| Crystal | Space group | Case | Theory | Result |
|---|---|---|---|---|
| ZrNiSi | P4/nmm | Al substituting for Ni, 1 in 8 | r²SCAN | unit cell dimension a 3.767 Å; unit cell dimension c 6.453 Å; mean dopant–neighbour distance over the 12 closest atoms 2.667 Å; relative variation of the volume per atom 1.191 % |
| monoclinic F8 Mg1 O2 V2 | #12 | 2D slab, 3 layers | HISS | CBM depth below vacuum 5.55 eV |
| BaZn | - | (110) film, about 11 Å thick, with Ca for the outermost Ba | PBEsol | vacuum work function 3.02 eV |
| rhombohedral ordered Mg0.125Cd0.875Te | #160 | antimony incorporated on the tellurium sublattice (Sb(Te)) (site 2 of 8), 1 in 24 | LDA | theoretical gap between the highest occupied and lowest unoccupied levels 0.000 eV |
| orthorhombic intermetallic NbFeIrNi | #47 | platinum incorporated on the nickel sublattice (Pt(Ni)), 1 in 8 | r²SCAN | unit cell dimension a 3.780 Å; b 3.787 Å; unit cell dimension c 3.791 Å; mean dopant–neighbour distance over the 12 closest atoms 2.719 Å; relative variation of the volume per atom 1.273 % |
| tetragonal intermetallic ZrV2Ru3 | #123 | (110)-oriented surface, 8.4 Å film | LDA | density of states within about 0.2 eV of the Fermi energy 1.217 states/eV per atom |
| cubic BaCuSi (barium copper silicide) | #198 | - | r²SCAN | unit cell dimension a 6.617 Å |
| Ti2Cu3Al | P63/mmc | neutral Al vacancy, 36-atom cell | SOGGA | density of states within about 0.4 eV of the Fermi energy 0.975 states/eV per atom; spin polarization ratio near the Fermi energy 23.23 %; largest single-site spin moment (m_max) 0.920 μB |